With r²SCAN, we obtain for a Ga atom (bonded to 4 O; 3.67 Å from the defect) at interstitial H (charge +1; as a hydroxyl; nearest metals In at 2.5 Å, In at 2.7 Å, In at 2.7 Å, Zn at 2.7 Å and Ga at 2.7 Å) in non-crystalline InGaZnO$_4$ formed by cooling at 3 kelvin per picosecond (remark: such values missed their lab check; a learned potential made the glass) a ⁷¹Ga QCC (C_Q) of 26.9 MHz and an asymmetry parameter of the nuclear quadrupole interaction of 0.38.